DFT results

According to r²SCAN, carbon interstitial migration in B3 AlAs (path: the lowest for long-range travel, charge -2) (remark: a rival form or path lies close; not checked against measurements) has a migration volume (positive if pressure raises the barrier) of 5.7 Å³, a slope of the migration barrier with tensile biaxial strain in the (001) plane (minimum over orientations) of -31 meV/%, a slope of the migration barrier with tensile biaxial strain in the (001) plane (maximum over orientations) of -25 meV/%, a slope of the migration barrier with tensile strain under uniaxial stress along [110] (minimum over orientations) of -31 meV/% and a slope of the migration barrier with tensile strain under uniaxial stress along [110] (maximum over orientations) of 1 meV/%. According to GGA-PBEsol, titanium interstitial migration in alpha-quartz GeO2 [P3121] (path: the lowest for long-range travel along one line, charge +4) (remark: a rival form or path lies close; not checked against measurements) has a migration volume (positive if pressure raises the barrier) of 0.2 Å³, a slope of the migration barrier with tensile biaxial strain in the (001) plane of 2 meV/%, a slope of the migration barrier with tensile strain under uniaxial stress along [100] (minimum over orientations) of -43 meV/% and a slope of the migration barrier with tensile strain under uniaxial stress along [100] (maximum over orientations) of 26 meV/%.